A Zn atom (neighbours O at 1.88, 1.90 and 1.92 Å; nearest metal Ga at 2.80 Å; 2.3 Å from the defect) at an O vacancy (charge +1; the missing O was bonded to 1 In and 3 Zn; nearest metals In at 1.6 Å, Zn at 1.9 Å, Zn at 2.3 Å, Zn at 2.4 Å and Ga at 3.6 Å) in amorphous InGaZnO4 (cooled at 270 K/ps) was studied in LAK on r2SCAN geometries (remark: not checked against measurements; a learned potential made the glass; the isotropic part lacks core polarization; this form is never the stable one in HSE06), where its isotropic ⁶⁷Zn hyperfine coupling constant equals -14.3 MHz, its principal ⁶⁷Zn HFCC (smallest in magnitude) equals -11.2 MHz, its ⁶⁷Zn hyperfine principal value (intermediate in magnitude) equals -14.8 MHz and its principal ⁶⁷Zn HFCC (largest in magnitude) equals -16.8 MHz.